AlGaSe3 (Cc) | r²SCAN | cell volume per atom 27.9 Å3/atom
Y3Fe4Ga4 (I-43m) | GGA-PBEsol | cell volume per atom 17.3 Å3/atom
YScIr6B (F-43m) | PET-OMat-S (machine-learned potential) | cell volume per atom 15.1 Å3/atom
Y3Zn2Ga (C2/m) | HSE | cell volume per atom 23.0 Å3/atom
Ba3Zn2Sn4 (C2/m) | r²SCAN | cell volume per atom 32.9 Å3/atom
Fe2Co (P-6m2) | GGA-PBEsol | cell volume per atom 9.8 Å3/atom
Zr2CuSi4 (Cmcm) | r²SCAN+D3(BJ)-ATM | cell volume per atom 15.8 Å3/atom
Ba4In4AsP3 (Pm) | SevenNet-0 (machine-learned potential) | cell volume per atom 32.0 Å3/atom
Zn3HgGe2Te8 (C2) | GGA-PBEsol | cell volume per atom 29.6 Å3/atom
CoRh3As4P4 (P1) | HSE | cell volume per atom 15.4 Å3/atom
Zr2Al3 (P4/m) | PET-OMAD-S (machine-learned potential) | cell volume per atom 18.2 Å3/atom
Nb3W2Mo2 (R-3m) | PET-OMAD-S (machine-learned potential) | cell volume per atom 16.3 Å3/atom
TaTiCo6 (Cmmm) | GGA-PBEsol | cell volume per atom 11.5 Å3/atom
AlGaGe4Sb2 (I-4) | PET-OMat-S (machine-learned potential) | cell volume per atom 27.2 Å3/atom
LiSrMgSiN3 (C2/m) | HSE | cell volume per atom 12.3 Å3/atom
NaFeO6I (P312) | PET-OMat-S (machine-learned potential) | cell volume per atom 13.5 Å3/atom